At the scalar-relativistic r²SCAN level, a pair of neutral Zn and Ga atoms in vacuum (lowest-lying state found, measured from the free-atom dissociation limit) (remark: not checked against measurements) shows an interatomic potential at 0.25 Å of 9562.1 eV, an interatomic potential at 0.3 Å of 6269.9 eV, an interatomic potential at 0.35 Å of 4202.3 eV, an interatomic potential at 0.4 Å of 2838.5 eV, an interatomic potential at 0.45 Å of 1988.0 eV and an interatomic potential at 0.5 Å of 1442.5 eV.

According to r²SCAN+rVV10, the etch step (*O)3TiF + HF(g) + H2O(g) → (*O)2TiF2···*OH + H2O(g) (HF adding across the Ti-O back bond, with H2O as the proton's relay; Ti in place of the reacting Si atom) on α-cristobalite SiO2(101) at a single-silanol coverage of 4.9 groups/nm² (lateral cell size: 1.63 nm²) (remark: so low a frequency is only rough) has a TS imaginary frequency (lower bound) of 154 1/cm.

According to rev-vdW-DF2//r²SCAN+rVV10, the etch step (*Si)2SiF2 + HF(g) + NH3(g) → (*Si)SiF3 + *SiH + NH3(g) (HF breaking the Si-Si back bond, with NH3 as the proton's relay; once the site has reacted with 1 HF) on Si(100)-(2×1), with one H on each dimer atom (1.18 nm² cell) (remark: r2SCAN+rVV10 missed its lab check on barriers) has an activation energy Ea, referenced to the adsorbed state of 0.65 eV, a transition state energy with respect to the separated reactants of -0.30 eV and a reverse activation barrier relative to the adsorbed products of 1.01 eV.

At the r²SCAN-D4//ωB97X-D3(BJ) level, the polar dissociation of an isolated GeCl(OH)3 molecule to GeCl(OH)2⁺ and OH⁻ by electron impact (remark: not checked against measurements) shows a 0 K thermochemical threshold energy of 10.62 eV.

According to HSE06 on r²SCAN geometries, an O atom (bonded to 2 Ga and 1 Zn; 3.09 Å from the defect) at interstitial H (charge -1; as a hydroxyl; nearest metals Ga at 2.4 Å, Zn at 2.5 Å, Zn at 2.5 Å, Zn at 2.9 Å and Ga at 3.1 Å) in amorphous InGaZnO4 with a low mass density of 5.53 g cm⁻³ (remark: such values missed their lab check; a learned potential made the glass; it may ionize in a larger cell; metals trap two of the electrons, and in HSE06 such forms are almost never as stable as charge +1; includes a lasting rearrangement of the glass) has a ¹⁷O quadrupolar coupling constant C_Q of 4.51 MHz.

At the r²SCAN+rVV10 on rescaled r²SCAN geometries level, C_i in CuAl2 intermetallic in I4/mcm, No. 140 (p(CH4) = p(H2) = 1 bar, assuming no compound formation) (remark: not checked against measurements) shows a common logarithm of the equilibrium C-to-host atom ratio in solid solution at 100 °C of -21.9, a common logarithm of the equilibrium C-to-host atom ratio in solid solution at 400 °C of -10.0 and a common logarithm of the equilibrium C-to-host atom ratio in solid solution at 800 °C of -4.2.

According to transition-state theory on HSE06-D3(BJ)//r²SCAN+rVV10, MoCl5 adsorbed on a full inhibitor layer of butanoic acid (bound by nPrCOOH + OH* → C4H7O2* + H2O; 4.5 per nm²), less one molecule per cell, on amorphous Al2O3 with 7.2 OH per 100 Å² of surface (1.11 nm² supercell, gas pressure 10 Pa) (remark: not checked against measurements; one patch of a glass that a learned potential made; the reference layer relaxed to a lower form; the slab has a lower form; with estimated vibrations) has a log₁₀ of the equilibrium fractional surface coverage of the undissociated molecule at 400 °C, reactions excluded of -2.1.

According to DFT-r2SCAN, Cl_i in diamond-cubic Ge in Fd-3m, No. 227 has a QTAIM charge of the Cl atom with the defect in the +1 charge state of -0.64 e.

According to DFT-PBEsol, Ti substituting for Ir at the Σ3 (111)[1-10] symmetric tilt grain boundary in CsCl-type IrAl (one solute atom per 0.62 nm²) (remark: not checked against measurements; the fracture surfaces are metastable) has a Rice-Wang change in work of separation per solute atom, solute at its most stable site on either fracture surface (negative if embrittling) of -1.33 eV.

At the transition-state theory on rev-vdW-DF2//r²SCAN+rVV10 level, the reaction RuO4 → RuO3* + O* at a full inhibitor layer of diethyl sulfide (bound by Et2S → C4H9S* + ½ H2; 2.7 per nm²), less one molecule per cell, on bare copper(111) (1.48 nm² supercell, gas pressure 10 Pa) (remark: not checked against measurements; its electronic state is in doubt; the product can fall back, so it assumes a further step that takes 1 s; with estimated vibrations) shows a log10 of net reaction events per site per second at 150 °C, disregarding competing reactions of -6.2, a log10 of net reaction events per site per second at 250 °C, disregarding competing reactions of -4.8 and a log10 of net reaction events per site per second at 350 °C, disregarding competing reactions of -3.9.

At the scalar-relativistic r²SCAN level, a pair of neutral Kr and Au atoms in vacuum (lowest-lying state found, measured from the free-atom dissociation limit) (remark: not checked against measurements) shows an interatomic potential at 1.4 Å of 41.26 eV, an interatomic potential at 1.5 Å of 26.95 eV, an interatomic potential at 1.6 Å of 17.54 eV, an interatomic potential at 1.8 Å of 7.292 eV, an interatomic potential at 2 Å of 2.943 eV and an interatomic potential at 2.2 Å of 1.142 eV.

At the HSE06 + one-dimensional multiphonon theory level, P on Si's site in β-Si3N4 in P63/m (net spin 1 μB at charge -2 and 0 μB at charge -3) (remark: it has rearranged away from the named sites; one charge is never the lowest (negative U); the repulsion is overstated; such values missed their lab check badly, and real capture can be far faster) shows an electron capture cross-section σn at 300 K via direct multiphonon emission, defect charge q = -2 before capture of 2.3e-20 cm², an electron capture cross-section σn at 150 K via direct multiphonon emission, defect charge q = -2 before capture of 8.1e-22 cm², an electron capture cross-section σn at 450 K via direct multiphonon emission, defect charge q = -2 before capture of 1.1e-19 cm², a Cn (300 K, direct multiphonon capture, defect charge q = -2 before capture) of 3.2e-13 cm³/s and an apparent activation energy for thermally activated electron capture, from σn(T) near 300 K, capture at charge -2 of 0.11 eV.